First-principles data

(10-10) hexagonal Ca2PdAl3 surface (P63/mmc), 14.5 Å film by r2SCAN (remark: doubtful) => density of states within about 0.2 eV of the Fermi level 0.366 states/eV per atom
(110) tetragonal Zr4NbPd3 surface (P4/mmm), 9.6 Å film by HSEsol => density of states within about 0.2 eV of the Fermi level 0.857 states/eV per atom
BaAu5 (P6/mmm), (10-10) surface, 12.0 Å film by PBEsol (remark: doubtful) => density of states within about 0.2 eV of the Fermi level 0.408 states/eV per atom
WMn2Si (Fm-3m) by WC (remark: doubtful) => density of states within about 0.2 eV of the Fermi level 0.401 states/eV per atom